interstitial O2 in low-density a-InGaZnO4 (4.75 g/cm³) (charge -2, as a peroxide ion, with O bonded to Ga at 1.90 Å, In at 2.39 Å, and O bonded to Zn at 1.96 Å, Zn at 2.08 Å) was studied in r²SCAN (remark: a learned potential made the glass), where its length of the O-O bond equals 1.482 Å, its highest harmonic LVM wavenumber of the defect in a rigid host equals 877 cm-1 and its mean QTAIM charge of those O atoms equals -0.71 e.